First-principles data

Task: estimate the LAK result for the (110) surface of LaBiO2Se (P21/m) (10.3 Å film).
Answer: EA 2.84 eV

Task: estimate the HSE result for a (010)-oriented surface of orthorhombic Cl4 Cu2 K1 Tl1 (I222, No. 23) (t_film = 14.7 Å).
Answer: EA 2.69 eV

Task: estimate the GGA-PBEsol result for a (100)-oriented surface of monoclinic As3 In5 P2 (C2, No. 5) (t_film = 19.0 Å).
Answer: EA 4.10 eV

Task: estimate the HISS result for a (001)-oriented surface of monoclinic Li1 Na1 Se2 Zn1 (C2/m, No. 12) (t_film = 7.9 Å).
Answer: EA 2.25 eV

Q: What does AM05 give for a (11-20)-oriented surface of rhombohedral As4 Ga4 Hg1 S1 (R3m, No. 160) (t_film = 6.0 Å)?
A: The EA is 4.45 eV.

Q: What does HISS give for a (010)-oriented surface of monoclinic Ge1 Mg2 O6 Si1 (P2_1/c, No. 14) (t_film = 7.6 Å)?
A: The EA is 2.73 eV.

Q: What does LDA give for a sheet of Hf1 S8 Zr3?
A: The EA is 5.54 eV.

Task: estimate the HSE result for the (100) surface of Y2ScInN4 (Pmm2) (11.9 Å film).
Answer: EA 1.87 eV

Q: What does rev-vdW-DF2 give for a sheet of orthorhombic S1 Se3 Zr2 (Pmn2_1, No. 31) (4-layer-thick film) (remark: doubtful)?
A: The EA is 5.44 eV.

Task: estimate the HSE03 result for a sheet of monoclinic Mo1 Re1 S4 (Cm, No. 8) (1 monolayer).
Answer: EA 4.31 eV

Task: estimate the GGA-PBEsol result for a (010)-oriented surface of monoclinic Ge3 Se4 Sn2 Te1 (Cm, No. 8) (t_film = 4.1 Å).
Answer: EA 3.90 eV

Task: estimate the HSE result for a (001)-oriented surface of cubic Na1 O2 (Pa-3, No. 205) (t_film = 10.9 Å).
Answer: EA 2.91 eV

Q: What does HSE give for the (11-20) surface of RbScTe2 (P63/mmc) (4.3 Å film)?
A: The EA is 2.65 eV.

Q: What does HISS give for a (11-20)-oriented surface of rhombohedral Cd3 Se2 Te3 Zn2 (R3m, No. 160) (t_film = 8.7 Å)?
A: The EA is 3.65 eV.

Q: What does r2SCAN+D3(BJ) give for a sheet of Hf4ZrSe10 (C2/m) (2 layers)?
A: The EA is 5.03 eV.

Q: What does HSE12s+SOC give for a (010)-oriented surface of monoclinic Bi1 Lu1 O6 Sr2 (P2_1/c, No. 14) (t_film = 5.9 Å)?
A: The EA is 3.14 eV.

Task: estimate the HSE result for a (100)-oriented surface of tetragonal Cd5 Se3 Te2 (I-4m2, No. 119) (t_film = 8.8 Å).
Answer: EA 3.92 eV

Q: What does HLE17 give for a (110)-oriented surface of orthorhombic Bi1 Nb1 O4 (Cmc2_1, No. 36) (t_film = 7.6 Å)?
A: The EA is 5.56 eV.

Task: estimate the rVV10 result for a sheet of monoclinic S4 Te1 Zr1 (P2/m, No. 10) (2-layer-thick film).
Answer: EA 5.04 eV

Q: What does GGA-PBEsol give for a (100)-oriented surface of orthorhombic As1 Ga2 In1 N2 (Imm2, No. 44) (t_film = 3.4 Å)?
A: The EA is 3.98 eV.

Q: What does HSE06+D3 give for a sheet of HfP2O6F2 (P-3m1) (3 layers)?
A: The EA is 2.46 eV.

Task: estimate the LDA result for a (001)-oriented surface of cotunnite-type MnF2 (t_film = 10.3 Å) (remark: not the ground state; doubtful: the cells may differ in a second way, such as a distortion that only some of them made, so their differences needn't come from the stated change).
Answer: EA 4.26 eV

Q: What does HSEsol give for a sheet of monoclinic Hf2 S9 Se1 Sn3 (Cm, No. 8) (1 monolayer)?
A: The EA is 5.17 eV.

Task: estimate the r2SCAN+D3(BJ) result for a (001)-oriented surface of monoclinic Cu2 Hf1 S1 Se2 (C2/m, No. 12) (t_film = 19.9 Å).
Answer: EA 3.77 eV